Simulation summary

MS0 run on α-SrSiO₃ (space group C2/c) (remark: doubtful: it includes the strain energy of another functional's geometry) finished: ΔHf = -3.19 eV per atom [measured: formation enthalpy = -1601 kJ/mol (298 K)]
DFT (PBEsol) run on rhombohedral GeHfO₃ (space group R3m) finished: ΔHf = -2.51 eV per atom
DFT (PBEsol) run on tetragonal Zn₂Ca₃Sr (space group P4/mmm) finished: ΔHf = -0.13 eV per atom
DFT-LDA run on orthorhombic TaGaBa₄O₈ (space group Cmmm) finished: ΔHf = -3.08 eV per atom
OFR2 run on orthorhombic ZrHfSc₆ (space group Pmm2) finished: ΔHf = 0.01 eV per atom
DFT-LDA run on Fe2NiZnN (space group P4/mmm) (remark: doubtful: it includes the strain energy of another functional's geometry) finished: ΔHf = -0.29 eV per atom
DFT (PBEsol) run on monoclinic SnCsFBr₂ (space group P2₁/m) finished: ΔHf = -1.76 eV per atom
r2SCAN+D3(BJ)-ATM run on cubic Sn₄Tl₄Ca₄Li₃Na (space group P-43m) finished: ΔHf = -0.48 eV per atom
PET-OMAD-S (machine-learned potential) run on Ir6Rh6Ti3Al (space group Fmm2) finished: ΔHf = -0.62 eV per atom
BEEF-vdW run on Ti3TaRu4 (space group P4/mmm) (remark: doubtful: it includes the strain energy of another functional's geometry) finished: ΔHf = -0.65 eV per atom
DFT (PBEsol) run on tetragonal Co₂YBGe (space group I4mm) finished: ΔHf = -0.61 eV per atom
r2SCAN meta-GGA run on monoclinic CuBaBSe₃ (space group C2/m) finished: ΔHf = -0.89 eV per atom
r2SCAN meta-GGA run on orthorhombic Co₂FeCr₃Y₂C₂ (space group Fmmm) (remark: not the ground state; doubtful) finished: ΔHf = 0.14 eV per atom
vdW-DF3-opt2 run on tetragonal Zn₄Sc₅La (space group P4/mmm) (remark: doubtful: it includes the strain energy of another functional's geometry) finished: ΔHf = -0.30 eV per atom
DFT (PBEsol) run on tetragonal Ni₃CoTa₄Ti₈ (space group I4/mmm) finished: ΔHf = -0.19 eV per atom
DFT (PBEsol) run on Zn3Si2GeP6 (space group C2) finished: ΔHf = -0.25 eV per atom